First-principles data

Ag2CdSiTe4 (space group I-42m); r2SCAN+SOC (remark: The undoped crystal's own electrons and holes change the coefficient by 10 μV/K or more up to 10¹⁸ per cm³ at 600 K and up to 10¹⁹ at 900 K, and the second set's often at heavier doping and lower temperature too. Those values, of which some even have their sign reversed, hang on the gap, and on giving electrons and holes the same relaxation time. r2SCAN usually makes a gap too narrow. HSE06 gives these bands a gap of 0.90 eV); intrinsic Seebeck coefficient at 300 K with DOS scattering -821 μV K⁻¹; intrinsic Seebeck coefficient at 600 K with DOS scattering -426 μV K⁻¹; intrinsic Seebeck coefficient at 900 K with DOS scattering -284 μV K⁻¹
alpha-SnS (space group Pnma); r2SCAN+SOC (remark: The undoped crystal's own electrons and holes change the coefficient by 10 μV/K or more up to 10¹⁸ per cm³ at 600 K and up to 10¹⁹ at 900 K, and the second set's often at heavier doping and lower temperature too. Those values hang on the gap, and on giving electrons and holes the same relaxation time. r2SCAN usually makes a gap too narrow. HSE06 gives these bands a gap of 0.66 eV); intrinsic Seebeck coefficient at 300 K with DOS scattering -359 μV K⁻¹; intrinsic Seebeck coefficient at 600 K with DOS scattering -219 μV K⁻¹; intrinsic Seebeck coefficient at 900 K with DOS scattering -173 μV K⁻¹